Calculated properties

compound & space group & case & method & remark & result \\
\hline
Ir2SbAsTe2 & Pm & - & mBEEF & - & volume 21.2 Å³/atom \\
LaScNi2Sn2 & P-3m1 & - & DFT (PBEsol) & - & density of states within about 0.2 eV of the Fermi level 0.490 states/eV per atom; shear modulus (Hill average) 48.18 GPa; Young's modulus (Hill average) 123.8 GPa; elastic constant C11 182.9 GPa; elastic constant C12 89.60 GPa; elastic constant C13 50.84 GPa \\
Ta2CSe2 & R-3m & - & HSE06+D3(BJ) & - & theoretical band gap 0.00 eV \\
tetragonal HfTiTaN3 & I4mm & - & MACE-MPA-0 (machine-learned potential) & without LO-TO splitting & highest zone-center phonon 588 cm-1 \\
tetragonal La2ScAg3 & P4/mmm & - & HSEsol & - & bulk modulus 62 GPa \\
orthorhombic Ti3Pb & Cmcm & - & r2SCAN meta-GGA & - & volume 18.4 Å³/atom \\
cubic Rb6OTe2 & Fm-3m & on the lattice of Cs6OTe2 & r2SCAN meta-GGA & - & mean distance to the nearest neighbour 2.989 Å; mean distance from the Rb site to its first shell of neighbours 2.672 Å \\
tetragonal BaCrNiAs2 & I-4m2 & - & r2SCAN meta-GGA & doubtful & density of states within about 0.2 eV of the Fermi level 0.343 states/eV per atom; spin polarisation near the Fermi level 97.72 %; largest spin moment on one atom 2.874 μB \\
monoclinic HfNb3S8 & C2/m & - & rVV10 & - & density of states within about 0.4 eV of the Fermi level 0.539 states/eV per atom; shear modulus (Hill average) 30.07 GPa; Young's modulus (Hill average) 73.91 GPa; Poisson's ratio (Hill average) 0.229 \\
rhombohedral KLaSSe & R3m & - & r2SCAN meta-GGA & without LO-TO splitting & highest zone-center phonon 220 cm-1 \\
monoclinic PbSiO4 & P2/c & - & rVV10 & doubtful: it includes the strain energy of another functional's geometry & formation energy -1.78 eV/atom \\
monoclinic KAlSe2 & C2 & - & WC & doubtful: it includes the strain energy of another functional's geometry & formation energy -1.09 eV/atom \\
K4Li4SeSTe2 & I4mm & - & SCAN & - & theoretical band gap 2.97 eV \\
hexagonal AsSBr & P6_3mc & - & rev-vdW-DF2 & - & elastic constant C13 10.14 GPa; elastic constant C33 30.24 GPa; elastic constant C44 8.11 GPa; Poisson's ratio (Hill average) 0.277 \\
hexagonal K4Na2PSb & P-6m2 & - & r2SCAN meta-GGA & - & formation energy -0.48 eV/atom \\
orthorhombic LuScTe2BrCl & Pmm2 & -1.5% biaxial strain in the (001) plane & rVV10 & - & volume 30.8 Å³/atom \\